Computed values

formula	symmetry	method	result
B2 TiRu	-	DFT-PBE	near-Fermi-level density of states (DOS, window half-width ≈ 0.2 eV) 0.274 states/eV per atom; average Fermi velocity 6.295 10⁵ m/s
monoclinic Co3Sn2O8	P21/c, no. 14	PBE+U	net magnetic moment μ 0.69 μ_B/atom